DFT results

Task: estimate the PBEsol on HSE06 geometries result for the complex formed by a magnesium atom occupying a boron lattice site and a boron vacancy defect in BN (space group #216) (charge -1, spin 1/2, about C1 symmetry, nucleus: N with 3 B at 1.48 to 1.51 Å, 2.8 Å from the atom with the most spin) (remark: the ground state is unsure).
Answer: isotropic hyperfine parameter A_iso of ¹⁴N 23.5 MHz, ¹⁴N anisotropic hyperfine constant b (A∥ = a + 2b) 13.3 MHz, ¹⁴N NQCC -0.90 MHz and spin density integrated over the atom's Voronoi cell 0.253 electrons

Task: estimate the DFT-HSE06 result for the complex formed by a vanadium atom occupying a silicon lattice site and a native carbon interstitial in 4H-SiC (4H polytype, charge 0, spin 1/2, on the quasi-cubic site of Si, about Cs symmetry, nucleus: C with 3 Si at 1.85 to 1.86 Å and 1 V at 1.97 Å, 1.97 Å from the atom with the most spin, mean of 2 alike).
Answer: smallest-magnitude principal component of the carbon-13 HFC tensor -9.46 MHz, middle principal component of the carbon-13 HFC tensor (ordered by magnitude) -15.1 MHz, A(¹³C) principal value (largest in magnitude) -15.4 MHz and core contribution to A_iso(¹³C) 1.95 MHz

Task: estimate the optB88-vdW//rev-vdW-DF2 result for the reaction Mo((CH3)3CN)2Cl2* → Mo((CH3)3CN)Cl2* + (CH3)3CN* on Mo(110) precovered with 24.0 B per nm² (A = 1.75 nm²) (remark: the same calculation in rev-vdW-DF2 missed its lab check on clean surfaces' barriers; an adsorbed state may be short-lived; the barrier may be far too high, as the path may not begin at the reactant's lowest pose; the search may have missed a lower arrangement of the layer).
Answer: activation energy (Ea) relative to the adsorbed reactant state 2.07 eV

Task: estimate the DFT-HSE06 result for a gallium atom occupying a tin lattice site in tetragonal rutile SnO2 (defect charge of +1).
Answer: separation between gallium and its 5th closest neighboring oxygen atom 2.06 angstrom, bond-stretching force constant k between Ga and its 5th closest O atom 1.0 eV/Å², separation between gallium and its 6th closest neighboring oxygen atom 2.31 angstrom and bond-stretching force constant k between Ga and its 6th closest O atom 0.4 eV/Å²

Task: estimate the PBE0-D3(BJ)/SMD//B3LYP-D4 result for the wet step in which aqueous HF2⁻ breaks the Sn-O bond of Sn(OH)3-OSn(OH)2CH3 (tin-oxo resist cluster model) (with 3 extra explicit water molecules and 1 M etchant, route where the new group first attaches to the metal) (remark: this method missed its lab check; includes the metal's uptake of water; the metal may hold too few waters; forms with a further bridge, which can be much lower, were left out).
Answer: free energy of the pre-reaction complex with respect to the isolated reactants at 25 °C -23.9 kJ/mol, G(TS1) − G(separated reactants) for Sn–F formation at 25 °C -1.0 kJ/mol, ΔG for forming the first intermediate, with the bond unbroken and a new non-water ligand on the metal, from the separate reactants at 25 °C -56.9 kJ/mol, relative free energy of TS2 at 25 °C (Sn-F bond formation, separated reactants taken as zero) -19.8 kJ/mol, relative free energy of the bond-intact second intermediate bearing a new non-aqua ligand on the metal (25 °C, sum of isolated reactants set to zero) -79.2 kJ/mol and TS3 free energy vs. free reactants (Sn-O bond rupture, 25 °C) -36.8 kJ/mol

Task: estimate the r2SCAN+rVV10 result for the band of the C-C stretch of CH3 bonded to C (mixed with the N-C stretch of CH2 bonded to C and N; rock of CH3 bonded to C; the lower in wavenumber of 2 such; 3 modes per cell) at the reacting site after the step N-H* + Hf(NEtMe)4 → N-Hf(NEtMe)3* + HNEtMe on (NH2 + H)/AlN(10-10) at full coverage (one NH2 atop each surface Al, one H atop each surface N) (simulation cell of 0.9 nm²) (remark: not checked against measurements; noisy force constants; the product may have lower forms).
Answer: infrared intensity I⊥ (per cell, field perpendicular to the surface plane) 2.5 km/mol

Task: estimate the DFT-HSE06 result for Mo on In's site in InAl3As4 (space group P-43m) (an ordered alloy) (remark: less sure for a partly filled d or f shell).
Answer: (+1/0) CTL above the VBM 1.04 eV and (+1/0) CTL below the CBM 1.12 eV

Q: What does optB86b-vdW on r2SCAN geometries give for migration of the cadmium interstitial in NiSi2 (space group #225) (remark: not checked against measurements)?
A: The barrier to long-range 3D migration is 1.69 eV and the dissolution energy of Cd at the rate-limiting saddle point (reference: bulk cadmium) is 6.10 eV.

Q: What does DFT-r2SCAN give for the 12 Ga atoms in amorphous In-Ga-Zn-O (In:Ga:Zn = 1:1:4) (quenched structure 6, no defects) (remark: not checked against measurements; a learned potential made the glass)?
A: The initial-state Ga 1s core-level shift (CLS) from the mean binding energy of all Ga sites, averaged over the 9 with 4 O nearest neighbours is -0.06 eV and the initial-state Ga 1s core-level shift (CLS) from the mean binding energy of all Ga sites, averaged over the 3 with 5 O nearest neighbours is 0.18 eV.

Q: What does r2SCAN+rVV10 give for Co adatom defect on a suspended 1T-HfS2 monolayer (remark: depends on the cell's size; not checked against measurements)?
A: The binding energy of the free neutral atom to the sheet (positive if bound) is 3.56 eV.

Task: estimate the DD-r2SCAN result for the complex formed by a lutetium atom occupying a hafnium lattice site and an yttrium atom occupying a hafnium lattice site in monoclinic HfO2 (most stable geometry for each charge state) (remark: the pair may not be bound; not checked against measurements).
Answer: relaxation volume for q = -2, EF at the VBM 14.6 Å³, V_rel (q = -2, EF = CBM) 12.1 Å³, dE_f/dε_∥ ((001) biaxial strain, tension positive, charge state -2, EF = E_VBM) -282 meV/% and strain coefficient of the formation energy for uniaxial stress along [100], tension positive, charge state q = -2, EF = VBM -160 meV/%

Q: What does HSE06 on r2SCAN geometries give for an O atom (bonded to 1 Ga and 2 Zn; 2.81 Å from the defect) at interstitial H (charge +1; as a hydroxyl; nearest metals Ga at 2.3 Å, Zn at 2.4 Å, Ga at 2.4 Å, Ga at 2.6 Å and Zn at 2.7 Å) in Ga-Zn-O in the amorphous phase (Ga:Zn at. ratio 1:2) (remark: such values missed their lab check; a learned potential made the glass)?
A: The ¹⁷O quadrupole coupling C_Q (eQV_zz/h) is 4.89 MHz.

Task: estimate the r2SCAN with HSE06 band edges result for Fe on Al's site in Al8SbAs7 (space group F-43m) (an ordered alloy, on the 16e site with 3 As + 1 Sb neighbours at a mean 2.49 Å) (remark: such peaks were too low in GaN; this method missed its lab check on levels).
Answer: peak photon energy emitted if hole capture by the -1 charge state is radiative 1.07 eV

Q: What does r2SCAN+rVV10 give for polar o-HfO2 co-doped on the cation sublattice with Al (6.25%) and W (3.12%) (zero stress, single Hf29Al2WO64 SQS, homogeneous polarization switching via the tetragonal phase) (remark: the tetragonal structure is distorted)?
A: The volume per cation site (TS) is 33.21 Å³ and the calculated band-gap energy (at the transition state) is 3.2 eV.

Task: estimate the harmonic transition-state theory on r2SCAN+rVV10//rev-vdW-DF2 result for the conversion of adsorbed N2H4 to 2 NH2 adsorbates on acac/Ru(10-15) at a surface ligand density of 1.8 nm⁻² (1.69 nm² cell, acac: acetylacetonate) (remark: the same calculation in rev-vdW-DF2 missed its lab check on clean surfaces' barriers; any barrier to entering the layer is left out).
Answer: common logarithm of the reaction probability per surface collision from the gas phase at 300 °C, layer blocking not included 0.0

Task: estimate the DFT-r2SCAN result for RuSi (space group #221) ((111) equi-biaxial tensile straining with free Poisson relaxation perpendicular to the plane) (remark: past the first instability in r2SCAN).
Answer: average in-plane true stress at 6% biaxial strain 19.2 GPa, average in-plane true stress at 8% biaxial strain 24.4 GPa, average in-plane true stress at 10% biaxial strain 28.5 GPa, average in-plane true stress at 12% biaxial strain 31.6 GPa, average in-plane true stress at 14% biaxial strain 33.8 GPa and average in-plane true stress at 16% biaxial strain 35.2 GPa